Compound & Case & Functional & Remark & Result \\
\hline
amorphous InGaZnO4 with 6.9 OH per nm² & band of the skeletal bend at N bonded to two C and Si (mixed with the torsion of CH3 bonded to C; skeletal bend at CH2 bonded to C and N; the 3rd highest in wavenumber of 3 such; one mode per cell) at the reacting site before the step O-SiH2(NEt2)* + H2O → O-SiH2(OH)* + HNEt2 (earlier: SiH2(NEt2)2 binds at O-H and loses NEt2 as HNEt2), 1.2 nm² cell & GGA-PBEsol & not checked against measurements; one small patch, and a learned potential made the glass; rough, from few k-points & sum of the two in-plane components of the infrared intensity per cell 4.2 km/mol \\
pristine Si(001)(2×1) & band of the Sn-H stretch of SnH bonded to three Si (one mode per cell) at the reacting site after the step GeH4(g) → GeH3* + H* (at the two atoms of one dimer (bare Si and bare Sn)), 2.4 nm² cell & GGA-PBEsol & not checked against measurements; the product may have lower forms; rough, from few k-points & sum of the two in-plane components of the infrared intensity per cell 80 km/mol \\
otherwise hydrogen-covered germanium (110) face & band of the Ge-H stretch of GeH bonded to three Ge (3 modes per cell) at the reacting site after the step BH3(g) → BH2* + H* (at two bonded surface atoms (bare Ge and bare Ge)), 1.4 nm² cell & rev-vdW-DF2 & not checked against measurements; the product may have lower forms & surface-normal component of the infrared intensity per cell 28 km/mol \\
hydroxylated (101) face of α-cristobalite SiO$_{2}$ with 4.9 OH nm⁻² present as single silanols & band of the symmetric Si-C stretch of CH3 bonded to Si (mixed with the symmetric Si-O stretch of O bonded to two Si; one mode per cell) at the reacting site before the step O-SiMe3* + MoO2Cl2 → O-MoO2Cl* + SiMe3Cl (earlier: SiMe3(NMe2) binds at O-H and loses NMe2 as HNMe2), 1.6 nm² cell & GGA-PBEsol & not checked against measurements; less sure, as it couples to atoms that were held; rough, from few k-points & sum of the two in-plane components of the infrared intensity per cell 1.7 km/mol \\